Simulation summary

Task: estimate the PBEsol result for B2 YIn (Pm-3m).
Answer: resistivity at 300 K of a square wire 8 nm wide 53.7 μΩ cm

Q: What does r2SCAN+rVV10 give for Lu₃C₄I₂ (C2/m, no. 12)?
A: The density is 7.84 g/cm³, the energy above competing phases is 63 meV/atom, the cohesive energy is 6.01 eV/atom and the states at Fermi level is 0.18 per eV per atom.

Task: estimate the r²SCAN result for Fe₂PtGe (F4̄3m, no. 216).
Answer: largest atomic moment 3.07 μB, magnetisation 1.24 T, size of the spin polarisation at Fermi level 9 % and lead of parallel spins over the best other order 82 meV per magnetic atom

Task: estimate the r²SCAN result for Sn₂SbTe₂ (I4/mmm, no. 139).
Answer: density 6.46 g/cm³, energy above competing phases 43 meV/atom, cohesive energy 2.89 eV/atom and states at Fermi level 0.07 per eV per atom